- Li₂MgHfS₄ (space group C2/m, no. 12): r²SCAN+rVV10 formation enthalpy -1.73 eV/atom
- TiSn₂O₄ (space group P4₂/mbc, no. 135), temperature: 300: Boltzmann equation in r²SCAN direction-averaged lattice contribution to the thermal conductivity at 300 K from Boltzmann transport theory at the r2SCAN level 3.35 W/m-K, lowest principal lattice thermal conductivity at 300 K from the phonon Boltzmann equation with r2SCAN force constants 2.19 W/m-K, max/min LTC anisotropy at 300 K (DFT-r2SCAN + BTE) 2.60, r2SCAN BTE mode-averaged phonon linewidth normalized by frequency at 300 K 5.60 %, r2SCAN BTE coherent share of κ_lat at 300 K 16.82 %
- CaPb3Te4 (space group Cmmm): AMSET without the carriers' screening of phonons (r²SCAN's bands fitted to HSE06's, with spin-orbit coupling) μp at 600 K from AMSET 57 cm² V⁻¹ s⁻¹, AMSET-calculated p-type power factor maximized over carrier concentration at 600 K 10.2 μW/(cm K²), thermoelectric power from AMSET for 10¹⁹ holes/cm³ at 600 K 258 uV/K, maximum p-type thermoelectric figure of merit at 600 K (assumed κL) 0.33, AMSET hole mobility along the second-best axis at 600 K 57 cm² V⁻¹ s⁻¹, hole POP scattering rate at 600 K (undoped crystal) 135.9 per ps
- LuMn6AlGe5 (space group P6mm): r2SCAN formation enthalpy -0.27 eV/atom
- TeSe₂ (space group C2, no. 5): AMSET without the carriers' screening of phonons (r²SCAN's bands fitted to HSE06's, with spin-orbit coupling) thermoelectric power from AMSET for 10¹⁹ holes/cm³ at 300 K 307 uV/K, hole POP scattering rate at 300 K (undoped crystal) 21.5 per ps
- ScRu₂Al (space group Fm3̄m, no. 225), spin-orbit: if heavy: r2SCAN minimum over directions of the phonon-limited resistivity ρ at 300 K (r2SCAN, with SOC correction if any) 20.24 micro-ohm cm, resistivity anisotropy ρ_max/ρ_min (r2SCAN, with any spin-orbit correction) 1.00, ρph(77 K) from Ziman's formula (r2SCAN, with any SOC correction) 3.10 micro-ohm cm, r2SCAN phonon-limited temperature coefficient of resistivity α at 300 K with any correction for spin-orbit coupling 0.364 % per K, τ_Drude (300 K, r2SCAN, SOC-corrected where applicable) 7.4 fs, unscreened plasma frequency (r2SCAN, spin-orbit corrected where applicable) 5.72 eV
- Ti₇Sn₃O₂₀ (space group Cmmm, no. 65): r2SCAN (remark: without LO-TO splitting) highest-frequency Γ mode without LO–TO splitting 794 1/cm
- ZnSiAsP (space group I2₁2₁2₁, no. 24): r2SCAN κL along a at 300 K (BTE, r2SCAN) 20.62 W/m-K, κL along b at 300 K (r2SCAN, phonon BTE) 20.12 W/m-K, phonon thermal conductivity along the c axis at 300 K from r2SCAN Boltzmann transport calculations 19.06 W/m-K, phonon mean free path at 50% cumulative lattice thermal conductivity at 300 K (BTE, r2SCAN) 302.5 nm, directionally averaged lattice thermal conductivity κl at 300 K for a monoisotopic composition (Peierls–Boltzmann equation, r2SCAN) 20.62 W/m-K, four-phonon contribution to the total scattering rate of heat-carrying phonons at 300 K (r2SCAN) 6.44 %
- Cu₃Cr₄Te₈ (space group Imm2, no. 44): r2SCAN spectral width of the hyperbolic region 0.00 eV, CIELAB chroma C*ab 3, color coordinate L* 69, a* value -1, CIELAB yellow-blue coordinate b* 3, minimum ħω_p over polarizations 2.11 eV
- shcherbinaite (V₂O₅): HSE06+D3 average isotopically pure lattice thermal conductivity at 300 K (BTE, HSE06) 6.54 W/m-K, κL enhancement of the isotopically pure crystal over natural abundance at 300 K in HSE06 0.15 %
- PbMn₂O₆ (space group P3̄1m, no. 162), temperature: 300: r²SCAN+U (remark: without scattering by spins) r2SCAN+U Boltzmann-transport lattice thermal conductivity κl along the highest-κ direction at 300 K 19.08 W/m-K, κl,avg (300 K, isotopically pure, BTE, r²SCAN+U) 18.47 W/m-K, κL along a at 300 K (BTE, r2SCAN+U) 19.08 W/m-K, lattice thermal conductivity along the b axis at 300 K (BTE, r2SCAN+U) 19.08 W/m-K, c-axis lattice thermal conductivity at 300 K from the Boltzmann transport equation with r2SCAN+U 17.02 W/m-K
- Ca3SnSe4 (space group P4/mmm): strained cells' levels (r²SCAN, without spin-orbit coupling) electron deformation potential 3.9 eV
- Ag2BeSiTe4 (space group I-42m): r²SCANh net spin moment 0.00 μ_B/atom
- Mg₂Zn₃SeS₄ (space group Cm, no. 8), bands: hse06, direction: fastest, kelvin: 300, field: 100, length: 50: ensemble Monte Carlo (on r²SCAN's valleys corrected by HSE06) mean electron velocity over the first 50 nm of travel (E = 100 kV/cm) 1.89 10⁷ cm/s, Monte Carlo electron mobility along the field 410 cm² V⁻¹ s⁻¹
- (001)-oriented ZrGe₂ surface (space group Cmcm, no. 63): PBEsol surface energy σ 1.36 J m⁻²
- Sc₂Mg₂Ag (space group I4/mmm, no. 139): r2SCAN rigidity modulus 31 GPa, E-modulus 80 GPa